Simulation summary

AlN, $\mathrm{As_{Al}}$ center, charge +1, spin 1/2, about Cs symmetry, nucleus: N with 1 As at 1.92 Å and 3 Al at 1.93 to 1.95 Å, 3.19 Å from the atom with the most spin; PBEsol on HSE06 geometries (remark: this charge is never the stable one); isotropic part of the nitrogen-14 hyperfine tensor: 32.6 MHz; nitrogen-14 anisotropic hyperfine parameter (A∥ − a)/2: 3.97 MHz; C$_{Q}$(¹⁴N): 2.44 MHz; Voronoi atomic spin population ρ: 0.082 electrons
β-Si$_{3}$N$_{4}$ (space group P6$_{3}$/m), $\mathrm{N_{i}}$ center, charge -2, spin 1/2, about C1 symmetry, nucleus: N with 3 Si at 1.70 to 1.86 Å, 2.07 Å from the atom with the most spin; hybrid DFT (HSE06) (remark: this charge is never the stable one); isotropic part of the nitrogen-14 hyperfine tensor: 11.7 MHz; nitrogen-14 anisotropic hyperfine parameter (A∥ − a)/2: 19.5 MHz; C$_{Q}$(¹⁴N): 0.48 MHz; nuclear quadrupole coupling asymmetry η: 0.48; Voronoi atomic spin population ρ: 0.352 electrons; s-projected spin magnetization within the atom's PAW sphere: 0.009 electrons
GaN, $\mathrm{Ge_{N}}$ center, charge +2, spin 3/2, about C3v symmetry, nucleus: N with 4 Ga at 1.90 to 1.97 Å, 3.2 Å from the atom with the most spin, mean of 3 alike; PBEsol on HSE06 geometries; isotropic part of the nitrogen-14 hyperfine tensor: 3.08 MHz; nitrogen-14 anisotropic hyperfine parameter (A∥ − a)/2: 1.55 MHz; C$_{Q}$(¹⁴N): 0.53 MHz; Voronoi atomic spin population ρ: 0.090 electrons
sinoite (Si$_{2}$N$_{2}$O), $\mathrm{Cu_{Si}}$ center, charge -1, spin 1, about C1 symmetry, nucleus: N with 2 Si at 1.67 Å and 1 Cu at 1.87 Å, 1.87 Å from the atom with the most spin; r2SCAN on HSE06 geometries (remark: in a test radical the isotropic part was over 25% off the all-electron value); isotropic part of the nitrogen-14 hyperfine tensor: 9.28 MHz; nitrogen-14 anisotropic hyperfine parameter (A∥ − a)/2: 4.90 MHz